Calculated properties

Task: estimate the SevenNet-l3i5 (machine-learned potential) result for a neutral P antisite on the As site (P(As)) (site 2 of 3) in rhombohedral In₈PAs₇ in #146 (32-atom cell, from the pure elements).
Answer: formation energy 0.1 eV

Q: What does MACE-MPA-0 (machine-learned potential) give for a neutral Mo vacancy in MoSi2 in Fmmm (under +0.75% of biaxial strain in the (110) plane, 27-atom cell, Si-rich)?
A: The formation energy is 1.6 eV.

Q: What does LAK give for a neutral Pt monovacancy (V(Pt)) in tetragonal Li₂PtH₄ in #139 (28-atom cell, from the pure elements) (remark: doubtful: it includes the strain energy of another functional's geometry)?
A: The formation energy is 3.2 eV.

Task: estimate the PET-OMat-S+D3(BJ) (machine-learned potential) result for a neutral P monovacancy (V(P)) in rhombohedral InAlPSb in #160 (28-atom cell, from the pure elements).
Answer: formation energy 2.5 eV